[r2SCAN] amorphous indium-zinc oxide (1:5 In:Zn), In atom (bonded to 4 O and 1 H; to 5 O without the defect; 2.11 Å from the defect) at an O vacancy holding two H (charge +2; as one H on metal and a hydroxyl; the missing O was bonded to 1 In and 3 Zn; nearest metals Zn at 1.9 Å, Zn at 2.2 Å, In at 2.3 Å, Zn at 2.8 Å and Zn at 3.1 Å) (remark: not checked against measurements; a learned potential made the glass; without the cell's charged background, about 0.2 eV higher per unit of positive charge; with the core hole its sign may differ): ΔEB(In 1s, initial state) with respect to the pristine-film In average = 0.32 eV, initial-state contribution to the In 1s binding energy shift, referenced to the same atom with no defect present = 0.19 eV
[B2GP-PLYP-D3(BJ)//ωB97X-D3(BJ)] the gas-phase dissociative electron attachment e⁻ + AlH2Me → AlH2 + CH3⁻ (remark: not checked against measurements): thermodynamic threshold energy at 0 K = 3.48 eV
[r2SCAN] polar orthorhombic (Pca2_1) ZrO2, Ge on 6.25% of cation sites, uncompensated O vacancies on 1.56% of O sites, unstressed, disorder represented by a single Zr30Ge2O63 quasirandom cell (remark: not checked against measurements): a-axis lattice constant = 5.304 Å, lattice parameter b = 5.060 Å, cell length c = 5.102 Å
[r2SCAN] single oxygen vacancy near the interface between (100)-oriented orthorhombic Hf0.5Zr0.5O2 and the amorphous SiO2 beneath it, 4.5 Å into orthorhombic Hf0.5Zr0.5O2 from interface 1, site bonded to 2 Hf + 1 Zr (remark: one site in one model; the same calculation in HSE06 missed its lab check): ε(+2/+1) above the valence band of orthorhombic-phase Hf0.5Zr0.5O2 = 3.22 eV, ε(+1/0) above the valence band of orthorhombic-phase Hf0.5Zr0.5O2 = 3.45 eV
[PBE0-D3(BJ)//ωB97X-D3(BJ)] the gas-phase dissociative electron attachment e⁻ + SnCl(NMe2) → SnCl + NMe2⁻ (remark: not checked against measurements): thermodynamic threshold energy at 0 K = 2.27 eV
[LAK ΔSCF on r2SCAN geometries] monoclinic ZrO2(010) slab contacted on both sides by TiN(001), with a surplus of 5.5 O atoms nm⁻², O atom (bonded to 1 Ti at 2.01 Å and 3 Zr at 2.30 to 2.48 Å; 4.0 Å from the defect's centre; 2.1 Å into the monoclinic ZrO2(010) from the electrode's outer plane) at an O vacancy (2.0 Å into the monoclinic ZrO2(010) from the electrode's outer plane) in a stack (remark: atoms' shifts narrowly missed their lab check; one small model of the interface; includes a wider rearrangement of the stack; atoms move off their sites; the defect has rebonded away from its first site; the shift's zero is unsure by a few tenths of an eV): ΔBE(O 1s) vs. the defect-free m-ZrO2(010) mean at 3–5.5 Å from the metal = -0.56 eV
[RPBE] D022 Al3Ti (space group I4/mmm), D022 structure (remark: not checked against measurements): specific Sharvin conductance, (001) plane = 0.487 ×10¹⁵ S/m², specific Sharvin conductance, (100) plane = 0.537 ×10¹⁵ S/m², specific Sharvin conductance, (110) plane = 0.479 ×10¹⁵ S/m², specific Sharvin conductance, (101) plane = 0.532 ×10¹⁵ S/m², specific Sharvin conductance, (111) plane = 0.490 ×10¹⁵ S/m², ballistic conductance per area, mean over all planes = 0.511 ×10¹⁵ S/m²
[r2SCAN+rVV10] pristine (001) facet of C54-type TiSi2, surface Ti atom (bonded to 6 Si, and to O of the adsorbate; level with the adsorbate-free surface's top heavy atom) beside reacted N2O (split into N2 (on Ti) and O (on Si and Ti)), adsorbed at a surface density of 0.64 × 10¹⁴ per cm² (remark: the thin slab distorts; the surface is metastable, as it has a lower form; other products may be lower): shortest Ti–Si bond = 2.55 Å, largest bond length d(Ti–Si) = 2.95 Å, substrate–adsorbate bond distance d(Ti–O) = 1.88 Å
[ωB97M-V/SMD//B3LYP-D4] aqueous cleavage of the Si-O bond of Si(OH)3-OAl(OH)3⁻ (a cluster model of a silicate of Al) by HF with H3O⁺, with 3 extra water molecules treated explicitly, 1 mol L⁻¹ preassembled etchant, via an associative pathway (remark: this method missed its lab check; includes the metal's uptake of water; the metal may hold too few waters; forms with a further bridge, which can be much lower, were left out): G_rel of the reactant complex (RC) at 25 °C, with the infinitely separated reactants set to zero = -42.3 kJ/mol, Gibbs energy of activation Δ‡G for TS1 measured from the isolated reactants (formation of the Si-F bond, 25 °C) = 7.2 kJ/mol, Gibbs energy change from the separated reactants to the first intermediate (adduct) at 25 °C = -2.4 kJ/mol, Gibbs free energy of the second intermediate (adduct) relative to the separated reactants at 25 °C = -23.7 kJ/mol, free energy of the third activated complex (H transfer) relative to the sum of the individual reactant free energies at 25 °C = -0.3 kJ/mol, Gibbs free energy of the third intermediate (adduct) relative to the separated reactants at 25 °C = -6.4 kJ/mol
[r2SCAN + T-matrix and Boltzmann transport] zinc-blende boron monophosphide, F interstitial, +1 charge state, excluding phonon scattering by free carriers (remark: this method missed its lab check on dopants that give free carriers; rough, as an atom is too loosely held to be harmonic; its structure depends on the supercell's size): kL (300 K, defect conc. 1e17 cm⁻³) = 472 W/m-K, lattice component of the thermal conductivity at 300 K with 1 × 10¹⁸ defects per cm³ = 462 W/m-K, lattice thermal conductivity at 300 K for a defect concentration of 1 × 10¹⁹ cm⁻³ = 403 W/m-K, lattice contribution to the thermal conductivity at 300 K with 1 × 10²⁰ defects per cm³ = 246 W/m-K, lattice thermal conductivity κL (300 K, 1e21 defects/cm³) = 97.0 W/m-K
[r2SCAN+rVV10] OH-terminated anatase TiO2(001) with 4.7 terminal OH groups per nm², reaction O-H* + (O)2Ti(OiPr)2* → (O)3Ti(OiPr)* + iPrOH (later ligand exchange; following O-H* + Ti(OiPr)4 → O-Ti(OiPr)3* + iPrOH and then O-H* + O-Ti(OiPr)3* → (O)2Ti(OiPr)2* + iPrOH; the grafted Ti is bonded to two O of the surface), cell cross-section 1.28 nm² parallel to the surface: ZPE correction to the barrier = -0.02 eV
[r2SCAN with semicore states] amorphous gallium-zinc oxide (1:5 Ga:Zn), Zn atom (bonded to 4 O at 1.91 to 2.02 Å) (the 2nd highest in coupling of 3 such), non-defective cell, melt-quench realization 1 (remark: such values missed their lab check; a learned potential made the glass): ⁶⁷Zn quadrupolar coupling constant C_Q = 23.7 MHz